DFT results

[r²SCAN] CdRh (space group Pm-3m): B_0 = 154 GPa
[r²SCAN+U] double perovskite CoIrLa2O6: B_0 = 171 GPa
[GGA-PBE] GaHf2 (space group I4/mcm): B_0 = 118 GPa
[r²SCAN] CoPTa4 (space group P4/mcc): B_0 = 236 GPa